First-principles data

With transition-state theory on PBEsol with r2SCAN+rVV10's prefactor, we obtain for a single Nb adatom on two layers of pseudomorphic Nb on W(110) (remark: not checked against measurements; functionals disagree on its spin; the added element's arrangement is assumed; only a scale, as the barrier is under 3 kT) a per-path rate constant for hopping in the lowest-barrier direction at 400 °C of 1.1e+11 s⁻¹. Calculations on a single Cu adatom on Ru(0001) with Mn in a quarter of its top layer with transition-state theory on r2SCAN+rVV10 with PBEsol's prefactor (remark: not checked against measurements; the added element's arrangement is assumed) yield a per-path rate constant for hopping in the lowest-barrier direction at 25 °C of 2.2e+06 s⁻¹, a per-path rate constant for hopping in the lowest-barrier direction at 100 °C of 3.5e+07 s⁻¹, a per-path rate constant for hopping in the lowest-barrier direction at 250 °C of 8.1e+08 s⁻¹ and a per-path rate constant for hopping in the lowest-barrier direction at 400 °C of 4.7e+09 s⁻¹.